Simulation summary

r2SCAN gives YAgSe2 [P3m1] a volume of 26 Å³ per atom.